Calculated properties

We ran r2SCAN ΔSCF on r2SCAN+rVV10 geometries on bare rutile GeO2(110) (remark: its lab check passed, but had no case like this; a 3p hole stands in for the 3d one) and found that its interior Ge 3d5/2 BE (depth ≈ 6 Å, vs. E_vac, one-point calibration to experiment) is 38.53 eV.

When a Ge atom (in ClGe; bonded to Cl, and to 3 Ir of the surface) of reacted GeCl4 (split into ClGe (on Ir) and 3 × Cl (on Ir)) on (111) surface of iridium with 25% of its fcc hollows occupied by oxygen in a 2×2 superstructure (adsorbed at an areal density of 0.98/nm²) is calculated with PBEsol ΔSCF on r2SCAN+rVV10 geometries (remark: its lab check passed, but had no case like this; a 3p hole stands in for the 3d one; other products may be lower), the Ge 3d5/2 BE (vs. E_F, one-point calibration to experiment) is 29.63 eV.

When a surface Ge atom (bonded to 4 Ge, and to Hf of the adsorbate; 1.7 Å below the adsorbate-free surface's top heavy atom) beside the adsorbed product of the step Hf(NMe2)4 → Hf(NMe2)3* + NMe2* on bare Ge(100) in the p(2×2) buckled-dimer reconstruction (adsorbed at an areal density of 0.78/nm²) is calculated with HSE06 ΔSCF on r2SCAN+rVV10 geometries (remark: its lab check passed, but had no case like this; a 3p hole stands in for the 3d one; the product may have lower forms), the germanium 3d5/2 ionisation energy referred to the adsorbate-free surface's vacuum level after calibration against a single measured line is 33.77 eV and the ΔE_B(Ge 3d5/2) relative to the substrate line is -0.05 eV.

We ran PBEsol ΔSCF on r2SCAN+rVV10 geometries on a surface Ge atom (bonded to H and 2 Ge, and to Br of the adsorbate; level with the adsorbate-free surface's top heavy atom) beside reacted Br2 (split into Br (on Ge) and Br (on Si)) on Si0.5Ge0.5(100)-(2×1), with one H on each dimer atom (coverage 0.82 per nm²) (remark: its lab check passed, but had no case like this; one random arrangement of the alloy; a 3p hole stands in for the 3d one; other products may be lower) and found that its germanium 3d5/2 ionisation energy referred to the adsorbate-free surface's vacuum level after calibration against a single measured line is 34.35 eV and its ΔE_B(Ge 3d5/2) relative to the substrate line is 0.66 eV.

We ran r2SCAN ΔSCF on r2SCAN+rVV10 geometries on a Ge atom (in F3Ge; bonded to 3 F, and to O of the surface) of reacted GeF4 (split into F3GeHO (with OH from the slab, with no bond to the surface) and F (on Si)) on low-cristobalite SiO2 (101) facet terminated by single silanols at 4.9/nm² (adsorbed at an areal density of 0.61/nm²) (remark: its lab check passed, but had no case like this; a 3p hole stands in for the 3d one; other products may be lower) and found that its germanium 3d5/2 ionisation energy referred to the adsorbate-free surface's vacuum level after calibration against a single measured line is 39.23 eV.

We ran PBEsol ΔSCF on r2SCAN+rVV10 geometries on a Ge atom (in ClGe; bonded to Cl, and to 3 Ru of the surface) of reacted GeCl4 (split into ClGe (on Ru) and 3 × Cl (on Ru)) on clean Ru(0001) (adsorbed at an areal density of 0.99/nm²) (remark: its lab check passed, but had no case like this; a 3p hole stands in for the 3d one; other products may be lower) and found that its Ge 3d5/2 BE (vs. E_F, one-point calibration to experiment) is 29.04 eV.

We ran r2SCAN ΔSCF on r2SCAN+rVV10 geometries on a Ge atom (in GeH3; bonded to 3 H, and to Si and Ti of the surface) of reacted GeH4 (split into GeH3 (on Si and Ti) and H (on Si and Ti)) on bare C54-TiSi2(001) (coverage 0.64 per nm²) (remark: its lab check passed, but had no case like this; the thin slab distorts; the surface is metastable, as it has a lower form; a 3p hole stands in for the 3d one; other products may be lower) and found that its Ge 3d5/2 BE (vs. E_F, one-point calibration to experiment) is 29.77 eV.

When a Ge atom (bonded to 3 Cu of the surface) of reacted GeCl2 (split into Ge (on Cu) and 2 × Cl (on Cu)) on bare Cu(111) (coverage 1.14 per nm²) is calculated with RPBE ΔSCF on r2SCAN+rVV10 geometries (remark: its lab check passed, but had no case like this; a 3p hole stands in for the 3d one; other products may be lower), the Ge 3d5/2 BE (vs. E_F, one-point calibration to experiment) is 28.48 eV.